Computed values

crystal & space group & system & theory & electron affinity [eV] \\
\hline
CuAsO4 & I41md & (110) surface, 9.0 Å film & r²SCAN+D3(BJ) & 7.61 \\